[DFT (r2SCAN)] La2Mg6Sn3 (P-62m): density = 4.45 g/cm³, energy above competing phases = 25 meV/atom, cohesive energy = 2.99 eV/atom, states at Fermi level = 0.17 per eV per atom
[r2SCAN+rVV10] TlLaTe4 (P4/nbm, no. 125): density = 6.79 g/cm³, cohesive energy = 3.67 eV/atom
[r2SCAN+rVV10] Ni2SbTe (P-6m2, no. 187): density = 8.71 g/cm³, energy above competing phases = 33 meV/atom, cohesive energy = 4.00 eV/atom, states at Fermi level = 0.58 per eV per atom
[DFT (r2SCAN)] cobalt antimony sulfide (P213, no. 198): density = 7.12 g/cm³, energy above competing phases = 21 meV/atom, cohesive energy = 3.73 eV/atom; vs experiment: density 7.08 g/cm³ (ullmannite type, high-pressure modification, 298 K, X-ray density)
[DFT (r2SCAN)] shandite Ni3Sn2S2: density = 6.93 g/cm³, energy above competing phases = 0 meV/atom, states at Fermi level = 0.40 per eV per atom; vs experiment: density 6.97 g/cm³ (rhombohedral, calculated from X-ray cell)
[r2SCAN+rVV10] AgTaWO6 (R3, no. 146): density = 8.24 g/cm³, energy above competing phases = 28 meV/atom, cohesive energy = 6.39 eV/atom
[DFT (r2SCAN)] Ta5V (Cmmm, no. 65): density = 15.13 g/cm³, energy above competing phases = 56 meV/atom, cohesive energy = 7.39 eV/atom, states at Fermi level = 1.05 per eV per atom
[DFT (r2SCAN)] Lu5Ni2Sb (I4/mcm, no. 140): density = 10.34 g/cm³, energy above competing phases = 1 meV/atom, cohesive energy = 4.75 eV/atom, states at Fermi level = 0.75 per eV per atom
[DFT (r2SCAN)] SrBON (R-3c): density = 4.16 g/cm³, energy above competing phases = 20 meV/atom, cohesive energy = 6.06 eV/atom
[DFT (r2SCAN)] CuHgInTe3 (Cm, no. 8): density = 6.60 g/cm³, energy above competing phases = 4 meV/atom, cohesive energy = 2.57 eV/atom, states at Fermi level = 0.00 per eV per atom
[r2SCAN+rVV10] Zn2Sn2As3P (C2, no. 5): density = 5.34 g/cm³, energy above competing phases = 2 meV/atom, cohesive energy = 3.13 eV/atom
[DFT (r2SCAN)] LiTaIr2 (Fm-3m, no. 225), ISPIN = 1: density = 16.62 g/cm³, cohesive energy = 6.62 eV/atom, states at Fermi level = 0.054 per eV per atom